Calculated properties

adsorbed W monomer on compressively strained Cu(110) (1.5%, biaxial) by transition-state theory on RPBE with r2SCAN+rVV10's prefactor (remark: not checked against measurements; the adatom is metastable, as it's lower once it enters or rearranges the surface; the adatom is partly embedded, or the surface buckles under it; the prefactor is assumed, and may be tenfold off) → k_hop per path along the easiest direction (T = 25 °C) 1.7e+08 s⁻¹, k_hop per path along the easiest direction (T = 100 °C) 1.4e+09 s⁻¹, k_hop per path along the easiest direction (T = 250 °C) 1.5e+10 s⁻¹, k_hop per path along the easiest direction (T = 400 °C) 5.8e+10 s⁻¹
protonolysis reaction Si(CH3)4(g) + PH3(g) → CH3Si(CH3)2PH2(g) + CH4(g) by transition-state theory with Eckart tunneling on PBE0-D3(BJ)//ωB97X-D3(BJ) (remark: the same calculation in ωB97M-V missed its lab check on rates) → decadic logarithm of the reaction rate constant in cm³ per molecule per second at 100 °C in the high-pressure limit -50.1, decadic logarithm of the reaction rate constant in cm³ per molecule per second at 200 °C in the high-pressure limit -42.3, decadic logarithm of the reaction rate constant in cm³ per molecule per second at 300 °C in the high-pressure limit -37.2, decadic logarithm of the reaction rate constant in cm³ per molecule per second at 400 °C in the high-pressure limit -33.5
4H-carborundum, Al atom occupying a Si lattice site paired with a Cl atom occupying a C lattice site (Al_Si–Cl_C), lowest-energy configuration for each charge state by r²SCAN (remark: its two charges lie on unlike sites or axes; not checked against measurements) → (+2/+1) thermodynamic transition level above the valence band edge 1.64 eV, d(ET − EV)/dp, +2/+1 level 7 meV/GPa, pressure coefficient of EC − ε(+2/+1) -5 meV/GPa
rearranged amorphous Al2O3 with F, one impact of a neutral 35 eV Ar atom, incidence: normal, impact parameters: 1.32 Å (F, 0.7 Å above origin) and 1.45 Å (Al, 0.5 Å below origin), slab temperature: 0 K, depth origin: topmost host atom, positive downward by r2SCAN molecular dynamics (remark: one trajectory, not a mean; a learned potential made the glass) → instantaneous penetration depth of the projectile at 1 fs -3.64 Å, instantaneous penetration depth of the projectile at 6 fs -2.99 Å, instantaneous penetration depth of the projectile at 11 fs -2.34 Å, instantaneous penetration depth of the projectile at 16.1 fs -1.71 Å, instantaneous penetration depth of the projectile at 21.4 fs -1.11 Å, instantaneous penetration depth of the projectile at 27.1 fs -0.52 Å
H/Ge(001)-(2×1), reaction GaCl3(g) + H* → GaCl2* + HCl(g) (exchange with a surface group; the two bonds swap partners) at a surface Sn atom next to Ge, lateral cell area of 2.56 nm² by ωB97M-V//r2SCAN+rVV10 (remark: not checked against measurements) → surface reaction barrier from the adsorbed reactant, E_act 1.38 eV, transition-state energy relative to the separated reactants 0.49 eV, reverse barrier height with respect to the products in their adsorbed state 0.88 eV
the reaction SiI2OH* → SiIOH* + I* on Mo/Si-terminated tetragonal MoSi2(110) by r2SCAN+rVV10//rev-vdW-DF2 (remark: not checked against measurements) → ΔE of reaction with adsorbates at infinite separation 0.08 eV
amorphous HfO2 with 6.7 OH per nm², reaction O-H* + HfCp(NMe2)3 → O-Hf(C5H5)(NMe2)2* + HNMe2 (first ligand exchange), 1.19 nm² cell by HSE06-D3(BJ)//r2SCAN+rVV10 (remark: not checked against measurements; includes a rearrangement of the surface; one patch of a glass that a learned potential made) → initial-state adsorption energy ΔE_ads (negative if energetically favourable) -1.59 eV
c-ZrO2 (111) slab in vacuum (Fm-3m, 5 cation layers), adsorbate density 1 HF/45 Å² on each face by r2SCAN+rVV10 (remark: not checked against measurements; the film left that phase as it relaxed, and what it became depends on the search; sensitive to the arrangement of H; the k-mesh can miss a band edge) → mean ionization potential (IP) of the top and bottom surfaces 7.52 eV, EA (average of both surfaces) 2.95 eV, theoretical Eg (counting any surface states) 4.6 eV
adsorbed molybdenum cluster of 3 atoms on graphene, lowest-energy isomer identified, without surface reaction by GGA-PBEsol (remark: the same calculation in r2SCAN+rVV10 missed its lab check) → energy gain per atom on clustering of isolated adatoms (positive if clustering is favorable) 2.48 eV
near-interfacial C_i defect in the SiO2-on-4H-SiC(11-20) structure, 4.6 Å into the amorphous SiO2 from interface 2, bonded to 1 O + 1 Si at charge +2, bonded to 1 O + 2 Si at charge -2, Fermi level at the VBM of 4H-SiC, against graphite by HISS (remark: one site in one model; includes a wider rearrangement of the stack; its rebonding leaves an atom further out short of a bond; not converged with the cell's size; not checked against measurements) → formation energy, charge state +2 2.23 eV
low-cristobalite SiO2(101) carrying 4.9 single (Q³) SiOH groups per 100 Å², reaction O-H* + BCl3 + H2O → O-BCl2* + HCl + H2O (first ligand exchange), lateral cell size 1.63 nm² by rev-vdW-DF2//r2SCAN+rVV10 (remark: not checked against measurements) → E_ads of both molecules co-adsorbed before reaction, negative when bound -1.42 eV, reaction energy from separated reactants to separated products -0.59 eV, reaction energy from separated reactants to separated products at the most favorable site found -0.63 eV, reaction energy ΔEr before product desorption, referenced to the separated reactants -1.29 eV, E_des of both gaseous products 0.70 eV
amorphous InGaZnO_x (In/Ga/Zn molar ratio 1/2/1), O atom (bonded to 3 Ga at 1.85 to 1.92 Å), melt-quench model no. 7, without defects by r2SCAN with semicore states (remark: such values missed their lab check; a learned potential made the glass) → nuclear quadrupole coupling constant C_Q of ¹⁷O 4.78 MHz
amorphous indium gallium oxide with an atomic In:Ga ratio of 1:2, O atom (bonded to 2 In and 1 Ga; 3.03 Å from the defect) at an O vacancy holding two H (charge 0; as two H on metals; the missing O was bonded to 2 In and 1 Ga; nearest metals Ga at 1.9 Å, Ga at 2.7 Å, In at 2.9 Å, Ga at 3.2 Å and In at 3.3 Å) by r²SCAN (remark: not checked against measurements; a learned potential made the glass; with the core hole its sign may differ) → ΔEB(O 1s, initial state) with respect to the pristine-film O average -0.55 eV, initial-state contribution to the O 1s binding energy shift, referenced to the same atom with no defect present -0.04 eV
hexagonal Co (cobalt metal) (P63/mmc, no. 194), step along the [1-210] direction, of the type produced by an offcut toward (10-10), on the (10-11)-oriented surface, (30-32) vicinal slab, no reconstruction, step height 1 layer, terrace width 12.5 Å, short first interlayer spacing on the terrace, second-lowest-energy step-edge termination (PBEsol), minimum coordination number 6 at Co by GGA-PBEsol (remark: such dipoles came out smaller than the few measured ones) → step dipole per period along the edge (positive values lower the work function) 0.221 D
bilayer of boron phosphide on MoSSe (S-Mo-Se from the bottom) sliding from AbA Bc to AbA Ca stacking, site letters run upward, cations lowercase and anions uppercase, layers constrained to equal in-plane lattice constants by LDA (remark: not checked against measurements; only one of the two stackings is stable, so it can't switch) → change in the electrostatic potential step (top vacuum minus bottom vacuum) 34.0 mV, 2D ferroelectric polarization (half the magnitude of the out-of-plane dipole change per area on switching) 0.151 pC/m
clean AlN(10-10) surface, F atom (in F4Mo; bonded to Mo, and to Al of the surface; F-Mo 2.24 Å, F-surface Al 1.78 Å) of reacted MoF6 (split into F4Mo (on Al and N) and 2 × F (on Al)), at a coverage of 1.08/nm² by r2SCAN ΔSCF on r2SCAN+rVV10 geometries (remark: its lab check passed, but had no case like this; other products may be lower) → EB(F 1s) (adsorbate-free surface E_vac = 0, calibrated to one experimental line) 690.39 eV